Calculated properties

| Formula | Space group | Functional | Largest local spin magnetic moment μ_spin [μ_B] |
|---|---|---|---|
| KCrMnO4 | Pnma, no. 62 | PBE+U | 3.570 |